First-principles data

HSE06+D3 gives an atomically thin sheet of rhombohedral SnCu₂Cl₆ [R3, #146] (2 monolayers) (remark: doubtful) an ionization potential of 6.98 eV.
HSE predicts that the (11-20) surface of ZnAl4As4Se [R3m] (4.0 Å film) has an ionization potential of 6.12 eV.
HSEsol+SOC predicts that the (11-20) surface of Zn2In2O5 [R3m] (5.2 Å film) has an ionization potential of 6.37 eV.
BEEF-vdW gives the (100) surface of Mg2ZnN2 [C2/m] (18.5 Å film) an ionization potential of 4.54 eV.